Calculations on HfN (hafnium nitride) in P63/mmc (uniaxially strained by -2.25% along [0001], zero transverse strain) with DFT-PBEsol yield a density of states within about 0.2 eV of the Fermi level of 0.234 states/eV per atom, an energy relative to the unstrained cell of 11.54 meV/atom and a uniaxial stress, positive in tension of -14.05 GPa.

With GFN1-xTB (tight binding), we obtain for NbPt2SSe5 in P3m1 (at p = 1 GPa) a density of states within about 0.2 eV of the Fermi level of 0.963 states/eV per atom.

Calculations on CoFe7 in Fm-3m (in the unit cell of CoCu7) with DFT-PBEsol (remark: doubtful) yield a density of states within about 0.2 eV of the Fermi level of 1.838 states/eV per atom, a spin polarisation near the Fermi level of 27.04 % and a largest spin moment on one atom of 1.658 μB.

With SCAN+rVV10, we obtain for PbSn2ZnS4 in P2/m a density of states within about 0.2 eV of the Fermi level of 0.053 states/eV per atom.

With rSCAN, we obtain for V2CrTi in P4/mmm a density of states within about 0.2 eV of the Fermi level of 1.610 states/eV per atom and a mean Fermi velocity of 3.505 10⁵ m/s.

With DFT-PBEsol, we obtain for Nb8Fe in Fmmm (at 2 GPa) a density of states within about 0.2 eV of the Fermi level of 0.964 states/eV per atom.

Calculations on Mg2Nb2Sc in I4/mmm (in the unit cell of Mg2Hf2Sc) with DFT-PBEsol yield a density of states within about 0.2 eV of the Fermi level of 0.823 states/eV per atom, an elastic constant C11 of 106.3 GPa, an elastic constant C12 of 8.93 GPa, an elastic constant C13 of 50.20 GPa, an elastic constant C33 of 41.94 GPa and an elastic constant C44 of 54.67 GPa.

With DFT-r2SCAN, we obtain for KCaTa2O6 in Cmmm a density of states within about 0.2 eV of the Fermi level of 0.173 states/eV per atom.

With MS0, we obtain for AuSbO2 in R-3m a density of states within about 0.2 eV of the Fermi level of 0.767 states/eV per atom and a mean Fermi velocity of 3.859 10⁵ m/s.

With DFT-r2SCAN, we obtain for Mo2Co5Ru in Amm2 a density of states within about 0.2 eV of the Fermi level of 0.877 states/eV per atom.

Calculations on GdPd3B in Pm-3m with AM05 yield a density of states within about 0.2 eV of the Fermi level of 0.753 states/eV per atom and a spin polarisation near the Fermi level of -11.31 %.

With BEEF-vdW, we obtain for Sc4PSe3 in I4/mmm a density of states within about 0.2 eV of the Fermi level of 0.458 states/eV per atom.